Calculated properties

* monoclinic Cu7 Mg3 Si4 (#12): r2SCAN meta-GGA Cu 3d PDOS per atom integrated over occupied states 9.7, occupied Cu 3d band center relative to the Fermi level -3.79 eV, Si 3p PDOS per atom integrated over occupied states 3.7, occupied Si 3p band center relative to the Fermi level -3.68 eV
* monoclinic Au1 S3 Se2 Y6 (#12): r2SCAN meta-GGA formation energy from the elements -1.97 eV per atom
* orthorhombic Cd1 P3 (#59): HSE06 hybrid DFT calculated VBM–CBM gap 0.00 eV
* tetragonal B2 Cr1 Ti2 (#127): r2SCAN meta-GGA principal component of the electric field gradient at the titanium site -1.82 ×10²¹ V/m², asymmetry parameter η of the Ti EFG tensor 0.62, abs(C$_Q$) for Ti 10.9 MHz, highest Ti NQR frequency 2.23 MHz, principal component of the electric field gradient at the chromium site 4.40 ×10²¹ V/m², asymmetry parameter η of the Cr EFG tensor 0.00